{"formula": "underdense amorphous InGaZnO4 of density 5.24 g/cm³", "case": "Zn atom (neighbours O at 1.99, 2.00 and 2.03 Å; H at 1.73 Å; nearest metal Zn at 2.73 Å; 1.73 Å from the defect) at an O vacancy holding one H (charge +1; as H on metal; the missing O was bonded to 1 In, 1 Ga and 1 Zn; nearest metals In at 2.1 Å, Zn at 2.4 Å, Ga at 3.3 Å, In at 3.5 Å and Zn at 3.7 Å)", "xc": "r2SCAN meta-GGA", "remark": "not checked against measurements; a learned potential made the glass; includes a lasting rearrangement of the glass; without the cell's charged background, about 0.2 eV higher per unit of positive charge; with the core hole its sign may differ", "initial-state Zn 1s core-level binding energy shift relative to the Zn average in the defect-free film [eV]": 0.56, "initial-state ΔBE(Zn 1s) vs. the same atom without the defect [eV]": 0.30}